Cu2GeS3(010) (Cc) contacted by HoMg(110) (Pm-3m) by r2SCAN+rVV10 with HSE06 band edges (remark: this method failed a lab check: a barrier's change between two metals on one substrate; 4f levels left out) -> electron barrier 0.250 eV, hole barrier 0.980 eV
SrZn2As2(10-11) (P-3m1) contacted by TiSi2(001) (Cmcm) by r2SCAN+rVV10 with HSE06 band edges (remark: this method failed a lab check: a barrier's change between two metals on one substrate) -> electron barrier 0.948 eV, hole barrier 0.139 eV
Fm-3m Au(111) on Pa-3 MgTe2(100) by r2SCAN+rVV10 with HSE06 band edges (remark: this method failed a lab check: a barrier's change between two metals on one substrate) -> electron barrier 1.02 eV, hole barrier 0.720 eV
NbSi2/ZnSe(110) by r2SCAN with HSE06 band edges (remark: this method failed a lab check: a barrier's change between two contacts on one III–V crystal; this method failed a lab check: a barrier's change between two nitrides or other such compounds on Si or Ge) -> electron barrier 0.961 eV, hole barrier 1.33 eV